Computed values

| Formula | Symmetry | System | Functional | Remark | Isotropic part of the zinc-67 hyperfine coupling [MHz] | ⁶⁷Zn anisotropic hyperfine constant b (A∥ = a + 2b) [MHz] |
|---|---|---|---|---|---|---|
| ZnO | - | vacancy–F complex (v_{Zn}–F_{O}), charge 0, spin 1/2, about C1 symmetry, nucleus: Zn with 4 O at 1.94 to 2.00 Å, 2.0 Å from the atom with the most spin, the lower in isotropic coupling's size of 2 such | r2SCAN on HSE06 geometries | the isotropic part lacks core polarization | -17.7 | -1.82 |
| InGaZnO4 | P2/m | Os on Ga's site, Ga and Zn ordered in rows, charge +2, spin 1/2, about Cs symmetry, nucleus: Zn with 4 O at 1.92 to 2.05 Å, 3.26 Å from the atom with the most spin, mean of 2 alike | PBEsol on HSE06 geometries | the isotropic part lacks core polarization | 11.5 | 0.46 |